a-InGaZnO4 dosed with 1.7 HCl per nm², starting from the bare surface, recoil ejection of Cl from the surface, kick along the outward normal to the Cl atom, which has 1 Cl-Ga bond to the surface and lies 0.61 Å below the highest atom, 1.16 nm² cell at 0 K, one trajectory after a recoil of 5.158 eV by r2SCAN molecular dynamics (remark: a learned potential made the glass) → rise of the Cl (at 115.3 fs) 3.52 Å
hydroxylated α-Al2O3(0001), with 15.3 bridging OH per nm², then modified (OH replaced by Cl: 0.7 per nm²), recoil ejection of Cl from the surface, kick along the outward normal to the Cl atom, which has 1 Cl-Al bond to the surface and is outermost, 1.37 nm² cell at 0 K, one trajectory after a recoil of 6.358 eV by r2SCAN molecular dynamics → rise of the Cl (at 8.8 fs) 0.51 Å, rise of the Cl (at 17.8 fs) 1.03 Å, rise of the Cl (at 26.8 fs) 1.52 Å, rise of the Cl (at 37.3 fs) 2.06 Å, rise of the Cl (at 46.3 fs) 2.51 Å, rise of the Cl (at 56.8 fs) 3.00 Å